Calculated properties

HSE06 on r²SCAN geometries gives an O atom (bonded to 1 In, 1 Ga and 2 Zn; 3.43 Å from the defect) at an O vacancy holding one H (charge +1; as H on metal; the missing O was bonded to 2 Ga; nearest metals Ga at 1.8 Å, Ga at 2.4 Å, Zn at 2.7 Å, Ga at 2.9 Å and Zn at 3.0 Å) in amorphous 1:4:1 indium-gallium-zinc oxide (remark: such values missed their lab check; a learned potential made the glass) a ¹⁷O NMR quadrupolar coupling parameter C_Q of -2.06 MHz.
DFT-r2SCAN predicts that an O atom (bonded to 1 Ga and 3 Zn; 2.91 Å from the defect) at an O vacancy holding two H (charge 0; as two H on metals; the missing O was bonded to 1 Ga and 3 Zn; nearest metals Zn at 1.7 Å, Zn at 2.0 Å, Ga at 2.3 Å, Zn at 2.9 Å and Ga at 3.2 Å) in amorphous 1:3:2 indium-gallium-zinc oxide (remark: such values missed their lab check; a learned potential made the glass; the sign means little, as η is near 1) has a ¹⁷O NMR quadrupolar coupling parameter C_Q of 2.79 MHz and a quadrupolar asymmetry parameter η_Q of 0.97.
DFT-r2SCAN gives an O atom (bonded to 4 In; 3.85 Å from the defect) at interstitial H (charge +1; as a hydroxyl; nearest metals Zn at 2.5 Å, In at 2.6 Å, In at 2.7 Å, In at 2.9 Å and In at 3.1 Å) in amorphous ternary oxide containing indium and zinc in a mole ratio of 5 to 1 (remark: such values missed their lab check; a learned potential made the glass) a ¹⁷O NMR quadrupolar coupling parameter C_Q of -1.92 MHz and a quadrupolar asymmetry parameter η_Q of 0.38.
LAK on r²SCAN geometries predicts that an O atom (bonded to 4 Zn at 1.92 to 2.12 Å) in amorphous ternary oxide containing indium and zinc in a mole ratio of 1 to 3 (pristine, quenched model 7) (remark: such values missed their lab check; a learned potential made the glass) has a ¹⁷O NMR quadrupolar coupling parameter C_Q of 1.75 MHz.
LAK on r²SCAN geometries gives an O atom (bonded to 1 Ga and 3 Zn; 3.03 Å from the defect) at an O vacancy (charge 0; the missing O was bonded to 2 Ga and 2 Zn; nearest metals Ga at 1.2 Å, Ga at 1.6 Å, Zn at 2.4 Å, Zn at 2.4 Å and Zn at 3.4 Å) in amorphous Ga-Zn oxide (Ga:Zn = 1:1) (remark: such values missed their lab check; a learned potential made the glass) a ¹⁷O NMR quadrupolar coupling parameter C_Q of -2.43 MHz.
r²SCAN with semicore states gives an O atom (bonded to 1 In and 2 Ga at 1.90 to 2.26 Å) in amorphous ternary oxide containing indium and gallium in a mole ratio of 1 to 5 (pristine, quenched model 4) (remark: such values missed their lab check; a learned potential made the glass) a ¹⁷O NMR quadrupolar coupling parameter C_Q of 1.80 MHz.
LAK on r²SCAN geometries predicts that an O atom (bonded to 4 Ga; 2.83 Å from the defect) at an O vacancy holding two H (charge 0; as two H on metals; the missing O was bonded to 3 Ga; nearest metals Ga at 1.9 Å, Ga at 2.1 Å, Ga at 2.6 Å, Ga at 3.0 Å and Ga at 3.4 Å) in amorphous ternary oxide containing gallium and zinc in a mole ratio of 5 to 1 (remark: such values missed their lab check; a learned potential made the glass) has a ¹⁷O NMR quadrupolar coupling parameter C_Q of 2.94 MHz.
LAK on r²SCAN geometries predicts that an O atom (bonded to 2 In and 2 Zn; 2.81 Å from the defect) at interstitial H (charge +1; as a hydroxyl; nearest metals Ga at 2.4 Å, Zn at 2.4 Å, Zn at 2.7 Å, In at 3.0 Å and In at 3.2 Å) in amorphous 3:1:1 indium-gallium-zinc oxide (remark: such values missed their lab check; a learned potential made the glass) has a ¹⁷O NMR quadrupolar coupling parameter C_Q of 1.72 MHz.